Simulation summary

Q: What does r2SCAN+rVV10 give for the reaction AlCl3(g) → AlCl2* + Cl* (dissociative adsorption; the two halves go to the two atoms of one dimer) at whichever two nearby dimer atoms give the lowest path (bare Ge and bare Ge) on clean Ge(001)-(2×1) surface (2.56 nm² supercell)?
A: The ZPE correction to the adsorption energy of the unreacted adsorbed state is 0.03 eV and the ZPE contribution to the overall reaction energy, from the separated reactants to the product is 0.02 eV.

Q: What does r2SCAN+rVV10 give for the reaction Zn-O-H* + SiCl4 → Zn-O-SiCl3* + HCl (next cycle's ligand exchange; following O-H* + ZnMe2 → O-ZnMe* + CH4 and then O-ZnMe* + H2O → O-Zn(OH)* + CH4; the grafted Zn is bonded to one O and one OH of the surface) on (101)-oriented alpha-cristobalite SiO$_2$ with a silanol number of 4.9 OH/nm2 (all single silanols) (cell area 1.63 nm²)?
A: The ZPE correction to the pre-reaction adsorption energy is 0.01 eV.

Task: estimate the r2SCAN+rVV10 result for the reaction N-H* + MnCp2 → N-Mn(C5H5)* + CpH (first ligand exchange) on β-Si$_3$N$_4$ (0001) surface with NH$_2$ and NH densities of 6.0 and 6.0 nm⁻², respectively (1.50 nm² supercell) (remark: a bond of the adsorbed molecule has already changed).
Answer: ZPE correction to the adsorption energy of the unreacted adsorbed state 0.03 eV

Q: What does r2SCAN+rVV10 give for the ligand transfer F* + AlCl(CH3)2 → CH3* + AlFCl(CH3), which hands CH3 to a top Al atom (originally bonded to 3 O and 3 F; already with 1 CH3 in place of as many F) on fluorinated (0001)-oriented alpha-phase Al$_2$O$_3$, fluorine areal density 15.3×10¹⁴ cm⁻² (1.37 nm² supercell)?
A: The ZPE correction to the adsorption energy before reaction is 0.02 eV.

Task: estimate the r2SCAN+rVV10 result for the reaction O-Zr(C5H5)(NMe2)2* + O3 → O-Zr(C5H5)(NMe2)(NMeCH2-OOOH)* (oxidant's insertion; following O-H* + ZrCp(NMe2)3 → O-Zr(C5H5)(NMe2)2* + HNMe2; the grafted Zr is bonded to two O of the surface) on hydroxylated ZrO$_2$ (monoclinic) (-111), 4.5 bridging OH/nm^2 (1.33 nm² supercell) (remark: an electron probably moves on adsorption; the surface has already gained unpaired spins).
Answer: ZPE correction to the adsorption energy of the unreacted adsorbed state 0.02 eV

Q: What does r2SCAN+rVV10 give for the ligand transfer F* + BCl3 → Cl* + BFCl2, which hands Cl to a top Cd atom (originally bonded to 7 F) on CdF2(111) (1.50 nm² cell)?
A: The ZPE correction to the adsorption energy before reaction is 0.05 eV and the zero-point energy correction to the reaction energy, from separated reactants to separated products is 0.03 eV.

Q: What does r2SCAN+rVV10 give for the ligand transfer F* + B(NMe2)3 → NMe2* + BF(NMe2)2, which hands NMe2 to a top Li atom (originally bonded to 5 F) on LiF(100) facet (1.18 nm² supercell)?
A: The ZPE correction to the adsorption energy before reaction is -0.01 eV.

Q: What does r2SCAN+rVV10 give for the ligand transfer F* + CH3COOH → CH3COO* + HF, which hands CH3COO to a top Hf atom (originally bonded to 5 F and 3 O) on fluorinated m-HfO$_2$(-111), F areal density 18.3 × 10¹⁴ cm⁻² (1.31 nm² supercell) (remark: the starting site has a lower form; the surface is metastable, as it has a lower form)?
A: The ZPE correction to the adsorption energy before reaction is 0.07 eV.

Task: estimate the r2SCAN+rVV10 result for the reaction CBr4(g) → CBr3* + Br* (dissociative adsorption; CBr3 goes to the In atom and Br to the As atom) at two bonded surface atoms (bare In and bare As) on unpassivated clean InAs(110) surface (1.57 nm² supercell).
Answer: ZPE correction to the adsorption energy of the unreacted adsorbed state 0.00 eV

Task: estimate the r2SCAN+rVV10 result for the reaction O-H* + InMe2(dmp) → O-InMe(dmp)* + CH4 (first ligand exchange; dmp = 3-dimethylaminopropyl) on hydroxylated bixbyite In2O3(111), with 3.4 bridging OH per nm² (1.78 nm² cell) (remark: a bond of the adsorbed molecule has already changed).
Answer: ZPE correction to the adsorption energy of the unreacted adsorbed state 0.01 eV

Task: estimate the r2SCAN+rVV10 result for the reaction B2H6 → H* + B2H5* (dissociative adsorption) on bare Mo(110) (1.12 nm² cell).
Answer: ZPE correction to the adsorption energy of the unreacted adsorbed state -0.08 eV and ZPE contribution to the overall reaction energy, from the separated reactants to the product -0.10 eV